Computed values

| Compound | Symmetry | System | Functional | Remark | Result |
|---|---|---|---|---|---|
| IrAl2 | P-62m | - | PBEsol | - | calculated energy band gap 0.00 eV |
| ScGa5Al2N8 | Cm | - | r2SCAN | - | unit-cell edge length a 21.39 Å; lattice constant b 3.201 Å; cell parameter along the c axis 5.559 Å |
| Ru2Si | Pnma | - | r2SCAN | - | cell volume per atom 13.0 A^3/atom |
| NaMnSi2O6 | C2/c | - | r2SCAN | - | E_f -2.67 eV/atom |
| Sc6IrAs2 | P-62m | (10-10) facet, film 12.6 angstroms in thickness | PBEsol | - | average DOS within approximately ±0.2 eV of the Fermi level 1.174 states/eV per atom |
| Sc2In3AlN6 | P2/m | Ge at the In position (Ge(In)) (site 1 of 2), substituted fraction x = 1/6 | SevenNet-l3i5+D3(BJ) (machine-learned potential) | - | ΔE_sub 0.19 eV |
| TiNi2Si6 | P-3m1 | (10-10) facet, film 6.4 angstroms in thickness | HSE06 | - | calculated energy band gap 0.00 eV |
| Sc3NiAu2 | P4/mmm | Cd substituting for Au, 1 in 8 | vdW-DF-cx | - | average DOS within approximately ±0.4 eV of the Fermi level 0.802 states/eV per atom |
| TiPd7 | I4/mmm | - | r2SCAN | doubtful | average DOS within approximately ±0.4 eV of the Fermi level 0.760 states/eV per atom |
| InGeS3 | C2/m | 2D form, number of layers: 1 | MS-PBEl | - | VBM depth below vacuum 5.66 eV |
| Ag2Nb3Se6Te | Amm2 | - | PBEsol | - | cell volume per atom 21.4 A^3/atom |
| SnGeSeTe | Pm | - | r²SCAN+rVV10 | - | unit-cell edge length a 4.724 Å; lattice constant b 4.103 Å; cell parameter along the c axis 11.54 Å; density ρ 5.910 g/cc; nearest-neighbor distance averaged over all atoms 2.701 Å; ∠(a, c) of the conventional cell 90.55 degrees |